A calcium–vacancy defect pair (CaGa–VGa) in β-Ga2O3 (4-fold O-coordinated Ga site (mean distance 1.84 Å) and 6-fold O-coordinated Ga site (mean distance 2.00 Å), total magnetic moment 1 μB for q = -1 and 0 μB for q = -2) was studied in HSE06 (remark: one charge is never the lowest (negative U); such energies were too low in their lab check), where its optical ionization energy (vertical) for electron detrapping from charge -2 equals 3.30 eV. Within HSE06, Lu on Hf's site next to S on O's site in monoclinic HfO2 (P21/c) (charge 0, spin 1/2, on the O site with 3 Hf at a mean 2.08 Å, about C1 symmetry, nucleus: O with 3 Hf at 2.06 to 2.23 Å and 1 S at 2.35 Å, 2.35 Å from the atom with the most spin) (remark: this charge is never the stable one) is found to have a smallest-magnitude principal value of the ¹⁷O hyperfine tensor of -8.25 MHz, a principal component of A(¹⁷O) with the second-largest magnitude of -9.04 MHz, a ¹⁷O principal hyperfine coupling constant (largest in magnitude) of -148 MHz and a core-polarisation term of the isotropic ¹⁷O HFCC of 39.9 MHz. An O atom (bonded to 3 In and 1 Zn; 3.44 Å from the defect) at interstitial H (charge -1; as a hydroxyl; nearest metals In at 2.2 Å, In at 2.5 Å, Zn at 2.5 Å, In at 2.9 Å and Zn at 3.2 Å) in amorphous InZnO_x (In/Zn = 2/1) was studied in r2SCAN (remark: such values missed their lab check; a learned potential made the glass; it may ionize in a larger cell; metals trap two of the electrons, and in HSE06 such forms are almost never as stable as charge +1; the sign means little, as η is near 1), where its NQCC C_Q for ¹⁷O equals 2.32 MHz and its electric-field-gradient (EFG) asymmetry η equals 0.99. Within LAK on r2SCAN geometries, an O atom (bonded to 1 In and 3 Zn; 3.36 Å from the defect) at an O vacancy holding two H (charge +2; as one H on metal and a hydroxyl; the missing O was bonded to 2 In and 2 Zn; nearest metals Zn at 1.9 Å, Zn at 1.9 Å, In at 2.6 Å, In at 2.9 Å and Zn at 3.3 Å) in amorphous InZnO_x (In/Zn = 1/5) (remark: such values missed their lab check; a learned potential made the glass) is found to have a NQCC C_Q for ¹⁷O of -1.72 MHz. Within transition-state theory on ωB97M-V//r2SCAN+rVV10, the reaction SbH3(g) → SbH2* + H* (dissociative adsorption; SbH2 goes to the Ga atom and H to the As atom) at two bonded surface atoms (bare Ga and bare As) on unpassivated clean GaAs(110) surface (periodic surface cell, 1.35 nm²) (remark: r2SCAN+rVV10 missed its lab check on barriers) is found to have a log10 r (r in s⁻¹ per free site), from the gas phase at 1 Torr and 400 °C of -2.3, a log10 r (r in s⁻¹ per free site), from the gas phase at 1 Torr and 550 °C of -1.3, a log10 r (r in s⁻¹ per free site), from the gas phase at 1 Torr and 700 °C of -0.7, a log10 k_ads→TS (k in s⁻¹) at 400 °C of 3.5, a log10 k_ads→TS (k in s⁻¹) at 550 °C of 5.2 and a log10 k_ads→TS (k in s⁻¹) at 700 °C of 6.4. Within r2SCAN ΔSCF on r2SCAN+rVV10 geometries, a surface Co atom (bonded to 9 Co, and to C of the adsorbate; level with the adsorbate-free surface's top heavy atom) beside intact adsorbed RuCp2 on clean Co(0001) (surface concentration Γ = 1.19 nm⁻²) (remark: its lab check passed, but had no case like this; partly dissociated, with a bond stretched by over 18%; at best metastable, as a reacted form is lower; about the mean of a spin-split line) is found to have a XPS chemical shift of Co 2p3/2 from the substrate component of -0.11 eV, an initial-state contribution to the substrate-referenced cobalt 2p3/2 binding-energy shift of -0.08 eV and a final-state term of ΔEB(Co 2p3/2) relative to the substrate peak of -0.03 eV. an N vacancy near the Si3N4/polar-GaN interfaces (depth 1.4 Å in the GaN, Ga-polar (0001) face against Si3N4, interface 1) was studied in HISS (remark: one site in one model; the same calculation in HSE06 missed its lab check), where its (+3/+1) charge transition level above the VBM of GaN equals 0.86 eV and its (+1/0) charge transition level above the VBM of GaN equals 3.54 eV. Within LDA, Mn at the (20-21)[1-210] symmetric tilt grain boundary in hcp Ru (substituting for Ru, 4.18 solute atoms per nm²) is found to have a magnetic moment of the Mn solute of 2.48 Bohr magnetons. Within transition-state theory on r2SCAN+rVV10, the reaction Si-O + HBr → Si-Br + H-O of one molecule with one Si-O bond in bond-switching model of amorphous SiO2 at normal density (site selected as typical, Si–O distance 1.6 Å, first shell of 4 O for the attacked Si and 2 Si for the leaving O, Si–O–Si = 147°) (remark: not checked against measurements; the glass is a bond-switching model; the highest of 3 saddles; the attacked bond doesn't fully break; a higher saddle may lie on the way; no tunnelling or back reaction) is found to have a log10(A/s⁻¹) at 25 °C (ZPE term included in A) of 11.1, a decadic logarithm of the rate coefficient in s⁻¹ for a molecule in the site neighbouring the bond at 400 °C of -2.7, a log10 of the reaction rate per bond in s⁻¹ at 400 °C, in equilibrium with the gas at 1 bar of -10.4, a log10(A/s⁻¹) at 400 °C (ZPE term included in A) of 11.8, a decadic logarithm of the rate coefficient in s⁻¹ for a molecule in the site neighbouring the bond at 900 °C of 3.7 and a log10 of the reaction rate per bond in s⁻¹ at 900 °C, in equilibrium with the gas at 1 bar of -3.6. Within B3LYP-D4/C-PCM with no outer waters, [MgBr(H2O)5]⁺(aq) (S = 0 state in an octahedral environment) is found to have a highest vibrational wavenumber in the harmonic approximation of 3837 cm-1. Within optB88-vdW//rev-vdW-DF2, the reaction CoCp(CO)2* → Co(cyclo[CCHCHCHCH])(CO)2* + H* on Si-terminated CoSi2(111) precovered with 3.4 (Cp) per nm² (cell cross-section 1.49 nm^2) (remark: the same calculation in rev-vdW-DF2 missed its lab check on clean surfaces' barriers; the barrier may be far too high, as the path may not begin at the reactant's lowest pose; the surface itself rearranges; the layer rearranges into a higher form than its reference, and a lower one may exist; the search may have missed a lower arrangement of the layer; it binds differently on the clean surface) is found to have a ΔEa,app (covered − clean), with gas-phase reference states of 1.55 eV. the reaction Hf(NH2)CpCl3* → Hf(NH2)CpCl2* + Cl* on Hf/N-terminated HfN(100) was studied in RPBE//rev-vdW-DF2 (remark: this method puts whole depositions too far uphill), where its ΔE of reaction with adsorbates at infinite separation equals -0.40 eV.